Fe2IrAl3 (space group P4/mmm) by PBEsol -> formation energy -0.57 eV/atom
SrCa2Te3 (space group C2/m), ordered variant in C2/m by optPBE-vdW -> formation energy -1.76 eV/atom
PbO2 (space group C2/m) by RPA@r2SCAN -> formation energy -0.90 eV/atom; vs lab value: PbO2 (tetragonal, P42/mnm): formation enthalpy = -277.4 kJ/mol (298 K)
TaMoS2Te2 (space group R3m) by rev-vdW-DF2 -> formation energy -0.64 eV/atom
Cs2CdAsH (space group P21/m) by PET-OMat-S (machine-learned potential) -> formation energy -0.32 eV/atom
Li2Sn3SiTe6 (space group C2/m) by r2SCAN -> formation energy -0.37 eV/atom
Ca4Zr3O10 (space group I4/mmm) by SCAN+rVV10 (remark: doubtful: it includes the strain energy of another functional's geometry) -> formation energy -3.49 eV/atom
SmScP2 (space group R-3m) by r2SCAN -> formation energy -1.58 eV/atom